ordered SrS$_{0.2}$Se$_{0.8}$ (I4/mmm), under an applied pressure of 2 GPa / DFT-PBEsol (remark: without LO-TO splitting) / highest optical phonon frequency at Γ: 240 cm^-1
Ca2In2S5 (P-3m1) / r2SCAN+D3(BJ) (remark: without LO-TO splitting) / highest optical phonon frequency at Γ: 423 cm^-1
Cs2 Cu1 F6 K1 (Fm$\bar{3}$m), -2.4% biaxial strain parallel to (111), zero out-of-plane strain / MACE-MPA-0 (machine-learned potential) (remark: without LO-TO splitting) / highest optical phonon frequency at Γ: 465 cm^-1
Ga7PAs6 (R3m) / DFT-PBEsol (remark: without LO-TO splitting) / highest optical phonon frequency at Γ: 359 cm^-1